Computed values

PBEsol ΔSCF on r2SCAN+rVV10 geometries predicts that a surface Cu atom (bonded to 2 H and 9 Cu; 0.1 Å above the adsorbate-free surface's top heavy atom) beside the adsorbed product of the step SiH2* → SiH* + H* (earlier: SiH4 dissociates at its bond to H, then the fragment gives H to the face) on bare Cu(111) surface (coverage 1.14 per nm²) (remark: its lab check passed, but had no case like this; the product may have lower forms) has a Cu 2p3/2 core-level binding energy (CLBE, Fermi-level reference, aligned to one measured peak) of 932.87 eV and a Cu 2p3/2 core-level shift with respect to the substrate line of 0.06 eV.